1. Cl diffusion along the [1-210] symmetric tilt boundary with a (10-12) boundary plane in hcp Ru: DFT (r2SCAN) (remark: this method missed its lab check) Cl_Ru–V_Ru pair migration barrier along [1-210] 2.16 eV, Cl_Ru–V_Ru pair migration barrier along [10-1-1] 2.87 eV, chlorine interstitial or interstitialcy migration barrier in the [1-210] direction 1.02 eV, chlorine interstitial or interstitialcy migration barrier in the [10-1-1] direction 3.70 eV